Computed values

Formula & Symmetry & Functional & Theoretical band-gap energy [eV] & measured \\
\hline
Al2 Sb4 Sr3 & C2/m, monoclinic & HSE06 hybrid DFT & 0.00 & - \\
YTaPd2Sn2 & Pmn21 & r2SCAN meta-GGA & 0.43 & - \\
La1 Nb3 O12 Sr3 & R3, rhombohedral & HSE06 hybrid DFT & 4.73 & - \\
Ba4 O6 Pd1 & R-3c, rhombohedral & HSE06 hybrid DFT & 2.90 & - \\
N1 O2 Sr1 W1 & P1, triclinic & HSE06 hybrid DFT & 0.00 & - \\
ordered LiCd0.5Zn0.5P & R3m, rhombohedral & HSE06 hybrid DFT & 1.81 & - \\
Ca1 Cs2 S4 Sn2 & C2/m, monoclinic & HSE06 hybrid DFT & 1.55 & - \\
Co1 Fe1 Ge4 & I4/mcm, tetragonal & r2SCAN meta-GGA & 0.00 & - \\
O6 Sb1 Sc1 V1 & C2/c, monoclinic & r2SCAN+U & 1.12 & - \\
Hf1 La2 Pt4 Si3 & P-4m2, tetragonal & r2SCAN meta-GGA & 0.00 & - \\
CuNiV4O12 & C2 & HSE06 hybrid DFT & 3.36 & - \\
Al2O3 & P21/m & HSE06 hybrid DFT & 5.65 & Al2O3 (α (sapphire), R-3c): band gap = 8.8 eV \\
RbMgZnF6 & Imma & r2SCAN meta-GGA & 0.00 & - \\
As2 Cd1 Ra2 & Cmc21, orthorhombic & HSE06 hybrid DFT & 0.73 & - \\
Ba2 In1 Mg6 Zn1 & R-3m, rhombohedral & r2SCAN meta-GGA & 0.00 & - \\
Br2 Cl6 Li6 Mg1 & Fm-3m, cubic & HSE06 hybrid DFT & 7.08 & - \\
I1 O8 P2 U1 & C2/m, monoclinic & HSE06 hybrid DFT & 2.02 & - \\
ordered CsSb0.5As0.5 & Imm2, orthorhombic & HSE06 hybrid DFT & 0.51 & - \\
Ca(NH3)2Br2 & C2/m & HSE06 hybrid DFT & 5.73 & - \\
FeRhNbO6 & P42nm & HSE06 hybrid DFT & 1.35 & - \\
SrF3 & Cmcm & HSE06 hybrid DFT & 3.34 & - \\
Ge4 Ir1 Sr2 Zn3 & P-4m2, tetragonal & r2SCAN meta-GGA & 0.00 & - \\
I4 K3 Tl1 & I4/mmm, tetragonal & HSE06 hybrid DFT & 3.60 & - \\
Cr2CoNi & Pmmm & r2SCAN meta-GGA & 0.00 & - \\